First-principles data

Q: What does HSE06 give for the (10-10) surface of Ti6CuGa2 (space group P-62m) (18.8 Å film)?
A: The work function is 4.03 eV.

Task: estimate the HSE06+D3(BJ) result for a sheet of PtSnV2Se8 (space group C2/m) (1 layer).
Answer: net magnetic moment 0.17 μB per atom

Task: estimate the PBEsol result for I incorporated on the Cl sublattice in americium oxychloride (AmOCl) (space group P4/nmm) (1 in every 8 substituted).
Answer: net spin moment of the cell 48 μB and largest spin moment on one atom 5.366 μB

Q: What does rVV10 give for a neutral vacancy on the K sublattice in CsKSb3 (space group Fmmm) (30-atom simulation cell, with respect to the elemental phases) (remark: doubtful: it includes the strain energy of another functional's geometry)?
A: The formation energy is 1.96 eV.